Relaxed structures from a DFT study of O2 adsorbed on β-Si3N4(0001) with 6.0 Cl and 6.0 NH per nm²

They can include metastable forms and reference structures, such as a clean host or a free molecule. Learned potentials proposed many of the starting structures, and made any amorphous part.

A slab (Cl9H27N60O2Si45, net moment 2 μB), relaxed in r2SCAN+rVV10 with the first 60 atoms held:
143
Lattice="13.1581 0 0 -6.5791 11.3953 0 0 0 26" pbc="T T F"
H 10.907 0.976 5
H 6.859 1.361 5
H 1.971 1.461 5
H 4.328 4.775 5
H 0.28 5.159 5
H 8.55 5.26 5
H -2.251 8.573 5
H 6.859 8.957 5
H 1.971 9.058 5
H 4.546 1.866 5.36
H -0.657 2.727 5.36
H 9.268 3.005 5.359
H -2.033 5.664 5.36
H 5.922 6.525 5.36
H 2.689 6.803 5.359
H 4.546 9.463 5.36
H -0.657 10.323 5.36
H -3.89 10.602 5.359
N 8.772 0 6.197
Si 10.487 0.212 6.197
Si 7.731 1.379 6.197
Si 1.52 2.207 6.197
N -0.203 2.392 6.197
N 4.609 2.426 6.197
N 8.752 2.779 6.197
N 2.193 3.798 6.197
Si 3.908 4.011 6.197
Si 1.152 5.177 6.197
Si 8.099 6.006 6.197
N -1.97 6.225 6.197
N 6.376 6.191 6.197
N 2.173 6.577 6.197
N -4.386 7.597 6.197
Si -2.672 7.809 6.197
Si 7.731 8.975 6.197
Si 1.52 9.804 6.197
N -0.203 9.989 6.197
N 4.609 10.023 6.197
N -4.406 10.375 6.197
N 4.386 0 7.649
N 10.985 1.02 7.649
N 1.97 1.372 7.649
N 6.782 1.406 7.649
Si 5.059 1.591 7.649
Si -1.152 2.42 7.649
Si 9.251 3.586 7.649
N -2.193 3.799 7.649
N 4.406 4.818 7.649
N 0.203 5.205 7.649
N 8.549 5.171 7.649
Si -1.52 5.389 7.649
Si 5.427 6.218 7.649
Si 2.672 7.384 7.649
N 4.386 7.597 7.649
N -2.173 8.617 7.649
N 1.97 8.969 7.649
N 6.782 9.003 7.649
Si 5.059 9.188 7.649
Si -1.152 10.017 7.649
Si -3.908 11.183 7.649
N 8.772 0 9.105
Si 10.488 0.205 9.098
Si 7.736 1.384 9.098
Si 1.513 2.209 9.098
N -0.214 2.389 9.097
N 4.617 2.418 9.098
N 8.755 2.79 9.097
N 2.193 3.798 9.105
Si 3.909 4.004 9.099
Si 1.157 5.182 9.098
Si 8.092 6.008 9.098
N -1.962 6.217 9.097
N 6.364 6.187 9.098
N 2.176 6.588 9.098
N -4.386 7.597 9.105
Si -2.67 7.803 9.098
Si 7.736 8.981 9.098
Si 1.512 9.806 9.098
N -0.214 9.986 9.098
N 4.618 10.015 9.098
N -4.404 10.387 9.098
N 4.386 0 10.648
N 10.968 1.026 10.55
N 1.983 1.383 10.55
N 6.786 1.389 10.55
Si 5.069 1.587 10.558
Si -1.161 2.413 10.557
Si 9.249 3.597 10.557
N -2.193 3.799 10.646
N 4.389 4.824 10.551
N 0.207 5.188 10.55
N 8.562 5.182 10.55
Si -1.51 5.386 10.557
Si 5.419 6.211 10.558
Si 2.67 7.395 10.558
N 4.386 7.597 10.648
N -2.19 8.622 10.551
N 1.983 8.98 10.551
N 6.786 8.986 10.551
Si 5.069 9.184 10.558
Si -1.16 10.01 10.558
Si -3.91 11.193 10.558
N -0.142 2.393 11.921
N 4.578 2.479 11.923
N 8.722 2.725 11.921
N 6.438 6.19 11.922
N -2.001 6.278 11.922
N 2.142 6.523 11.922
N -0.142 9.99 11.923
N 4.579 10.077 11.922
N -4.436 10.322 11.923
Si 10.465 0.221 11.993
Si 7.736 1.356 11.992
Si 1.536 2.223 11.992
Si 3.886 4.018 11.993
Si 1.156 5.154 11.993
Si 8.116 6.021 11.993
Si -2.693 7.817 11.993
Si 7.735 8.953 11.993
Si 1.537 9.819 11.993
N 8.772 0 12.059
N 2.193 3.798 12.06
N -4.386 7.597 12.06
H 4.577 1.951 12.786
H -0.599 2.657 12.785
H 9.179 2.989 12.785
H -2.001 5.75 12.785
H 5.981 6.454 12.786
H 2.599 6.787 12.786
H 4.578 9.55 12.786
H -0.599 10.253 12.787
H -3.976 10.582 12.786
Cl 10.966 1.1 13.796
Cl 2.043 1.349 13.795
Cl 6.726 1.354 13.795
Cl 4.387 4.895 13.798
Cl 0.144 5.149 13.796
Cl 8.627 5.146 13.796
Cl -2.192 8.695 13.796
Cl 2.048 8.946 13.797
Cl 6.723 8.947 13.797
O -2.224 11.367 15.892
O 4.446 1.109 16.282

A slab (Cl9H27N60O2Si45, net moment 2 μB), relaxed in r2SCAN+rVV10 with the first 60 atoms held:
143
Lattice="13.1581 0 0 -6.5791 11.3953 0 0 0 26" pbc="T T F"
H 10.907 0.976 5
H 6.859 1.361 5
H 1.971 1.461 5
H 4.328 4.775 5
H 0.28 5.159 5
H 8.55 5.26 5
H -2.251 8.573 5
H 6.859 8.957 5
H 1.971 9.058 5
H 4.546 1.866 5.36
H -0.657 2.727 5.36
H 9.268 3.005 5.359
H -2.033 5.664 5.36
H 5.922 6.525 5.36
H 2.689 6.803 5.359
H 4.546 9.463 5.36
H -0.657 10.323 5.36
H -3.89 10.602 5.359
N 8.772 0 6.197
Si 10.487 0.212 6.197
Si 7.731 1.379 6.197
Si 1.52 2.207 6.197
N -0.203 2.392 6.197
N 4.609 2.426 6.197
N 8.752 2.779 6.197
N 2.193 3.798 6.197
Si 3.908 4.011 6.197
Si 1.152 5.177 6.197
Si 8.099 6.006 6.197
N -1.97 6.225 6.197
N 6.376 6.191 6.197
N 2.173 6.577 6.197
N -4.386 7.597 6.197
Si -2.672 7.809 6.197
Si 7.731 8.975 6.197
Si 1.52 9.804 6.197
N -0.203 9.989 6.197
N 4.609 10.023 6.197
N -4.406 10.375 6.197
N 4.386 0 7.649
N 10.985 1.02 7.649
N 1.97 1.372 7.649
N 6.782 1.406 7.649
Si 5.059 1.591 7.649
Si -1.152 2.42 7.649
Si 9.251 3.586 7.649
N -2.193 3.799 7.649
N 4.406 4.818 7.649
N 0.203 5.205 7.649
N 8.549 5.171 7.649
Si -1.52 5.389 7.649
Si 5.427 6.218 7.649
Si 2.672 7.384 7.649
N 4.386 7.597 7.649
N -2.173 8.617 7.649
N 1.97 8.969 7.649
N 6.782 9.003 7.649
Si 5.059 9.188 7.649
Si -1.152 10.017 7.649
Si -3.908 11.183 7.649
N 8.772 0 9.105
Si 10.488 0.205 9.098
Si 7.736 1.384 9.098
Si 1.513 2.209 9.098
N -0.214 2.389 9.097
N 4.617 2.418 9.098
N 8.755 2.79 9.097
N 2.193 3.798 9.105
Si 3.909 4.004 9.099
Si 1.157 5.182 9.098
Si 8.092 6.008 9.098
N -1.962 6.217 9.097
N 6.364 6.187 9.098
N 2.176 6.588 9.098
N -4.386 7.597 9.105
Si -2.67 7.803 9.098
Si 7.736 8.981 9.099
Si 1.513 9.806 9.098
N -0.214 9.986 9.098
N 4.618 10.015 9.098
N -4.404 10.387 9.098
N 4.386 0 10.648
N 10.968 1.025 10.55
N 1.983 1.384 10.55
N 6.786 1.39 10.551
Si 5.069 1.588 10.558
Si -1.161 2.413 10.557
Si 9.249 3.597 10.557
N -2.193 3.798 10.646
N 4.389 4.824 10.551
N 0.206 5.188 10.55
N 8.562 5.182 10.55
Si -1.51 5.385 10.557
Si 5.419 6.211 10.558
Si 2.67 7.395 10.558
N 4.386 7.597 10.648
N -2.189 8.622 10.55
N 1.983 8.98 10.551
N 6.786 8.986 10.551
Si 5.069 9.184 10.558
Si -1.16 10.01 10.558
Si -3.909 11.194 10.558
N -0.142 2.393 11.921
N 4.577 2.48 11.923
N 8.722 2.725 11.921
N 6.438 6.19 11.922
N -2.002 6.277 11.921
N 2.142 6.524 11.922
N -0.142 9.989 11.923
N 4.579 10.077 11.923
N -4.436 10.322 11.923
Si 10.465 0.221 11.993
Si 7.735 1.356 11.993
Si 1.536 2.223 11.992
Si 3.885 4.019 11.993
Si 1.155 5.155 11.992
Si 8.116 6.021 11.993
Si -2.693 7.816 11.992
Si 7.735 8.953 11.993
Si 1.537 9.82 11.993
N 8.772 0 12.06
N 2.193 3.799 12.06
N -4.386 7.597 12.06
H 4.578 1.952 12.787
H -0.599 2.657 12.785
H 9.179 2.989 12.785
H -2.002 5.749 12.785
H 5.981 6.454 12.786
H 2.599 6.787 12.786
H 4.578 9.55 12.786
H -0.597 10.259 12.786
H -3.979 10.585 12.786
Cl 10.967 1.1 13.796
Cl 2.043 1.349 13.796
Cl 6.724 1.351 13.795
Cl 4.387 4.897 13.797
Cl 0.143 5.149 13.796
Cl 8.627 5.147 13.796
Cl -2.19 8.691 13.795
Cl 2.048 8.946 13.797
Cl 6.726 8.949 13.798
O -2.164 11.374 15.874
O -3.193 10.883 16.268
